Simulation summary

HSE06 hybrid DFT run on SrAgCl6 [R-3m] finished: average DOS within approximately ±0.2 eV of the Fermi level = 0.192 states/eV per atom
vdW-DF-C09 run on AgTeS2 [No. 31], at 4 GPa finished: average DOS within approximately ±0.2 eV of the Fermi level = 0.248 states/eV per atom
DFT (PBEsol) run on Hf3NiC [No. 63] finished: average DOS within approximately ±0.2 eV of the Fermi level = 0.649 states/eV per atom, isotropic shear modulus μ (Hill approximation) = 88.78 GPa, Young's modulus (Voigt–Reuss–Hill average) = 226.7 GPa, Poisson's ratio (Voigt–Reuss–Hill average) = 0.277, polycrystalline P-wave velocity = 4.732 km/s, aggregate shear-wave velocity VS = 2.628 km/s
BEEF-vdW run on WC [No. 141], on the lattice of WB finished: average DOS within approximately ±0.2 eV of the Fermi level = 0.427 states/eV per atom
GFN1-xTB (tight binding) run on Ti2S3 [R-3] (remark: doubtful: it relaxed to a cell whose proportions differ from the given one's by over 8%) finished: average DOS within approximately ±0.2 eV of the Fermi level = 3.901 states/eV per atom
r2SCAN meta-GGA run on CdZr2Mo [P4/mmm] finished: average DOS within approximately ±0.2 eV of the Fermi level = 0.816 states/eV per atom
rMS-RPBEl run on CoIrNi2Cu2 [No. 12] finished: average DOS within approximately ±0.2 eV of the Fermi level = 0.977 states/eV per atom, DOS spin polarization near EF = -45.64 %, maximum local spin moment = 1.904 Bohr magnetons
DFT-LDA run on La2Ir3GeSi4 [P-4m2], at 1.5 GPa finished: average DOS within approximately ±0.2 eV of the Fermi level = 0.564 states/eV per atom
OFR2 run on rock-salt GaAs [No. 225], on the lattice of GaP finished: average DOS within approximately ±0.2 eV of the Fermi level = 0.480 states/eV per atom, Fermi velocity averaged over the Fermi surface = 9.674 10⁵ m/s
HSEsol run on AuIn3Bi3 [No. 107] (remark: doubtful) finished: average DOS within approximately ±0.2 eV of the Fermi level = 0.444 states/eV per atom
r2SCAN meta-GGA run on Nb3Ag [No. 129] finished: average DOS within approximately ±0.2 eV of the Fermi level = 0.792 states/eV per atom
MS1 run on Ti4RuAlC2 [No. 187], on the lattice of Zr4RuAlC2 finished: average DOS within approximately ±0.2 eV of the Fermi level = 0.699 states/eV per atom
MS1 run on Fe2C [No. 140] finished: average DOS within approximately ±0.2 eV of the Fermi level = 0.520 states/eV per atom, DOS spin polarization near EF = -47.89 %, maximum local spin moment = 2.112 Bohr magnetons
DFT (PBEsol) run on GaHfZr2N4 [No. 10], on the lattice of ScHfZr2N4 finished: average DOS within approximately ±0.2 eV of the Fermi level = 0.335 states/eV per atom, isotropic shear modulus μ (Hill approximation) = 109.8 GPa, Young's modulus (Voigt–Reuss–Hill average) = 282.2 GPa, Poisson's ratio (Voigt–Reuss–Hill average) = 0.284, polycrystalline P-wave velocity = 6.447 km/s, aggregate shear-wave velocity VS = 3.538 km/s
DFT-LDA run on CrVZrN3 [No. 156] finished: average DOS within approximately ±0.2 eV of the Fermi level = 0.566 states/eV per atom, DOS spin polarization near EF = 5.91 %, maximum local spin moment = 1.858 Bohr magnetons
OFR2 run on BaCoZnAl [No. 160], +4.5% biaxial strain in the (11-20) plane, other dimensions held finished: average DOS within approximately ±0.2 eV of the Fermi level = 0.850 states/eV per atom, Fermi velocity averaged over the Fermi surface = 3.025 10⁵ m/s